Computed values

Compound  Space group  Theory  Width of the energy range where the principal components of Re ε differ in sign [eV]  Interband ε_2 averaged over 800–2500 nm
Nb3In  Cmcm, No. 63  r²SCAN  0.00  49
Y4RhIr2  R-3m, No. 166  r²SCAN  0.00  31
Ti3NbIr  P-1, No. 2  r²SCAN  0.00  52
La2IrZn16  R3m, No. 160  r²SCAN  0.00  57
La2ON  R-3m, No. 166  r²SCAN  0.00  0.63
FeNi3  P-6m2, No. 187  r²SCAN  0.00  37
CaRh2Ga2  P4/nmm, No. 129  r²SCAN  0.00  45
TiCoCu  Cmcm, No. 63  r²SCAN  0.00  45
YIrGa3  P2_1/m, No. 11  r²SCAN  0.00  34
Rh8Pt3  C2/m, No. 12  r²SCAN  0.00  62
Pd5Bi2Se2  C2/m, No. 12  r²SCAN  0.00  34
Y2Au3Zn4Al  P-4m2, No. 115  r²SCAN  0.00  35
Mg2GaAs  R-3m  r²SCAN  0.37  4.8
Ag5GeTe6  C2/m, No. 12  r2SCAN+rVV10  0.00  40
Sr2AuIn3  Fmmm, No. 69  r²SCAN  0.00  23
Hf4InSiC2  P-6m2, No. 187  r²SCAN  0.00  29
SrMg6In6  Immm, No. 71  r²SCAN  0.00  65
La3Pt2AgIn3  P-62m, No. 189  r²SCAN  0.00  33
Ca2MgCu4  I4/mcm, No. 140  r²SCAN  0.00  39
SrNi4Sb2  R-3m, No. 166  r²SCAN  0.04  30
PdZn2  Cmcm  r²SCAN  0.00  30
La2Ni4RhGe3  P-4m2, No. 115  r²SCAN  0.00  31
TiNi6Al  P4/mmm  r²SCAN  0.00  44
Y6CTe5  C2/m, No. 12  r2SCAN+rVV10  0.00  8.1
TiCoPt2  I4/mmm, No. 139  r²SCAN  0.06  18
Ag6Zn6In  P6/mmm, No. 191  r²SCAN  0.00  68
Pt3Ga2As  Cmcm, No. 63  r²SCAN  0.00  44
LaMg2PtSi  I4mm, No. 107  r²SCAN  0.00  19
Ca2Pt4Ga3Bi  P-4m2, No. 115  r²SCAN  0.00  46
Mg6ZnBi  Amm2  r²SCAN  0.00  79
Co5Zn  P-62m, No. 189  r²SCAN  0.00  45
IrCuZn2  P4/mmm, No. 123  r²SCAN  0.00  33